Calculated properties

| formula | space group | functional | g(E_F) [per eV per atom] |
|---|---|---|---|
| Sc4IrAg | F-43m, no. 216 | DFT-r2SCAN | 0.95 |
| BaFe2In9 | P6/mmm, no. 191 | DFT-r2SCAN | 0.32 |